[PBE0-D3(BJ)//ωB97X-D3(BJ)] the gas-phase dissociative electron attachment e⁻ + BMe2(CH2tBu) → BMe2 + CH2tBu⁻ (remark: not checked against measurements): minimum energy thermochemically required for the reaction at 0 K = 4.12 eV
[ωB97M-V//ωB97X-D3(BJ)] the gas-phase dissociative ionization e⁻ + Si(NH3) → Si + NH3⁺ + 2 e⁻ (remark: not checked against measurements): minimum energy thermochemically required for the reaction at 0 K = 11.02 eV
[r²SCAN-D4//ωB97X-D3(BJ)] gas-phase dissociative ionization e⁻ + ZnEt(NEt2) → Zn(NEt2) + C2H5⁺ + 2 e⁻ (remark: not checked against measurements): minimum energy thermochemically required for the reaction at 0 K = 11.07 eV
[ωB97M-V//ωB97X-D3(BJ)] gas-phase ion-pair formation e⁻ + WO2H(OiPr) → WO2(OiPr)⁺ + H⁻ + e⁻ (remark: not checked against measurements): minimum energy thermochemically required for the reaction at 0 K = 11.33 eV
[PBE0-D3(BJ)//ωB97X-D3(BJ)] gas-phase ion-pair formation e⁻ + ZrCl4(OMe2) → ZrCl3(OMe2)⁺ + Cl⁻ + e⁻ (remark: not checked against measurements): minimum energy thermochemically required for the reaction at 0 K = 7.09 eV
[CCSD(T)//ωB97X-D3(BJ)] gas-phase dissociative electron attachment e⁻ + HfMeF2 → HfMeF + F⁻ (remark: not checked against measurements; the spin-orbit correction may lower a closed shell slightly too much): minimum energy thermochemically required for the reaction at 0 K = 3.34 eV
[ωB97M-V//ωB97X-D3(BJ)] gas-phase dissociative electron attachment e⁻ + IrMeF → IrF⁻ + CH3 (remark: not checked against measurements; a ground state's spin is unsure): minimum energy thermochemically required for the reaction at 0 K = 1.14 eV
[CCSD(T)//ωB97X-D3(BJ)] gas-phase dissociative electron attachment e⁻ + c-C3H6 → C3H5⁻ (SMILES [CH]1CC1) + H, parent molecule: cyclopropane (remark: not checked against measurements): minimum energy thermochemically required for the reaction at 0 K = 4.24 eV
[CCSD(T)//ωB97X-D3(BJ)] the gas-phase dissociative electron attachment e⁻ + MeNO2 → CH2NO2⁻ + H, parent molecule: nitromethane (remark: not checked against measurements): minimum energy thermochemically required for the reaction at 0 K = 1.85 eV
[B2GP-PLYP-D3(BJ)//ωB97X-D3(BJ)] gas-phase electron-impact dissociative ionization e + CrO2Cl(NH2) → CrO2(NH2)⁺ + Cl + 2e (remark: not checked against measurements): minimum energy thermochemically required for the reaction at 0 K = 12.54 eV
[ωB97M-V//ωB97X-D3(BJ)] gas-phase ion-pair formation e⁻ + Rh(allyl)(CO)3 → Rh(allyl)(CO)2⁻ + CO⁺ + e⁻ (remark: not checked against measurements): minimum energy thermochemically required for the reaction at 0 K = 14.24 eV
[r²SCAN-D4//ωB97X-D3(BJ)] dissociative (e,2e) reaction of gas-phase SiCl2(OH) leading to neutral SiCl(OH) and the Cl⁺ ion (remark: not checked against measurements): minimum energy thermochemically required for the reaction at 0 K = 16.06 eV
[r²SCAN-D4//ωB97X-D3(BJ)] the gas-phase ion-pair formation e⁻ + Cu(acac)(CNMe) → Cu(acac)⁺ + CNMe⁻ (as loosely held pieces) + e⁻, CNMe: methyl isocyanide, acac: acetylacetonato (remark: not checked against measurements; the double hybrid and the other functionals disagree): minimum energy thermochemically required for the reaction at 0 K = 9.55 eV
[B2GP-PLYP-D3(BJ)//ωB97X-D3(BJ)] electron-induced heterolytic cleavage ZrCl2Br2 → ZrCl2Br⁺ + Br⁻ in the gas phase (remark: not checked against measurements): minimum energy thermochemically required for the reaction at 0 K = 8.83 eV
[r²SCAN-D4//ωB97X-D3(BJ)] dissociative (e,2e) reaction of gas-phase PF2Br leading to neutral PFBr and the F⁺ ion (remark: not checked against measurements): minimum energy thermochemically required for the reaction at 0 K = 22.68 eV
[B2GP-PLYP-D3(BJ)//ωB97X-D3(BJ)] gas-phase ion-pair formation e⁻ + Si(CH2Ph)(OMe)3 → Si(CH2Ph)(OMe)2⁺ + OCH3⁻ + e⁻ (remark: not checked against measurements): minimum energy thermochemically required for the reaction at 0 K = 9.46 eV
[ωB97M-V//ωB97X-D3(BJ)] gas-phase dissociative electron attachment e⁻ + InH2(NEt2) → InH2⁻ + NEt2 (remark: not checked against measurements): minimum energy thermochemically required for the reaction at 0 K = 1.29 eV
[B2GP-PLYP-D3(BJ)//ωB97X-D3(BJ)] gas-phase electron-impact dissociative ionization e + PCl2(NCO) → PCl(NCO)⁺ + Cl + 2e (remark: not checked against measurements): minimum energy thermochemically required for the reaction at 0 K = 11.38 eV
[r²SCAN-D4//ωB97X-D3(BJ)] gas-phase dissociative ionization e⁻ + C6H5F → C6H4F (SMILES Fc1[c]cccc1) + H⁺ + 2 e⁻, parent molecule: fluorobenzene: minimum energy thermochemically required for the reaction at 0 K = 18.29 eV
[ωB97M-V//ωB97X-D3(BJ)] gas-phase dissociative ionization e⁻ + GeMe(OH)3 → Ge(OH)3⁺ + CH3 + 2 e⁻ (remark: not checked against measurements): minimum energy thermochemically required for the reaction at 0 K = 11.16 eV
[CCSD(T)//ωB97X-D3(BJ)] the gas-phase dissociative electron attachment e⁻ + TaF3(OH) → TaF3⁻ + OH (remark: not checked against measurements): minimum energy thermochemically required for the reaction at 0 K = 3.88 eV
[ωB97M-V//ωB97X-D3(BJ)] the gas-phase ion-pair formation e⁻ + ZnF(OH) → ZnF⁺ + OH⁻ + e⁻ (remark: not checked against measurements): minimum energy thermochemically required for the reaction at 0 K = 11.79 eV
[ωB97M-V//ωB97X-D3(BJ)] the gas-phase dissociative electron attachment e⁻ + GeCpMe3 → GeCpMe2 + CH3⁻ (remark: not checked against measurements): minimum energy thermochemically required for the reaction at 0 K = 3.36 eV
[PBE0-D3(BJ)//ωB97X-D3(BJ)] dissociative (e,2e) reaction of gas-phase AlCl2(NSi2H6) leading to neutral AlCl(NSi2H6) and the Cl⁺ ion (remark: not checked against measurements): minimum energy thermochemically required for the reaction at 0 K = 17.89 eV
[r²SCAN-D4//ωB97X-D3(BJ)] the gas-phase dissociative electron attachment e⁻ + MoH5 → MoH4⁻ + H (remark: not checked against measurements): minimum energy thermochemically required for the reaction at 0 K = 0.94 eV
[CCSD(T)//ωB97X-D3(BJ)] gas-phase electron-impact dissociative ionization e + SiOFBr → SiOF⁺ + Br + 2e (remark: not checked against measurements): minimum energy thermochemically required for the reaction at 0 K = 13.67 eV
[ωB97M-V//ωB97X-D3(BJ)] gas-phase dissociative ionization e⁻ + BCl2(dmp) → BCl(dmp)⁺ + Cl + 2 e⁻, dmp: 3-dimethylaminopropyl (remark: not checked against measurements): minimum energy thermochemically required for the reaction at 0 K = 9.65 eV
[PBE0-D3(BJ)//ωB97X-D3(BJ)] reaction B(CF3)2(g) + e⁻ → B(CF3)⁺(g) + CF3(g) + 2e⁻ (remark: not checked against measurements): minimum energy thermochemically required for the reaction at 0 K = 13.36 eV
[ωB97M-V//ωB97X-D3(BJ)] reaction ZrF3(OH)(g) + e⁻ → ZrF3⁻(g) + OH(g) (remark: not checked against measurements): minimum energy thermochemically required for the reaction at 0 K = 4.52 eV
[B2GP-PLYP-D3(BJ)//ωB97X-D3(BJ)] dissociative (e,2e) reaction of gas-phase AsCl2(NCO) leading to neutral AsCl(NCO) and the Cl⁺ ion (remark: not checked against measurements): minimum energy thermochemically required for the reaction at 0 K = 16.02 eV
[PBE0-D3(BJ)//ωB97X-D3(BJ)] gas-phase dissociative electron attachment e⁻ + BMe(OtBu) → B(OtBu) + CH3⁻ (remark: not checked against measurements): minimum energy thermochemically required for the reaction at 0 K = 2.63 eV
[ωB97M-V//ωB97X-D3(BJ)] e + InCl3(THF) → InCl3⁻ + THF (dissociative attachment, gas phase), thf: tetrahydrofuran (remark: not checked against measurements): minimum energy thermochemically required for the reaction at 0 K = -1.24 eV